First-principles data

| Formula | Space group | Method | ΔH_f [eV/atom] |
|---|---|---|---|
| orthorhombic SrS2O | Aea2, no. 41 | DFT-r2SCAN | -1.23 |
| monoclinic Ba2SrReO6 | C2/m, no. 12 | DFT-PBEsol | -2.55 |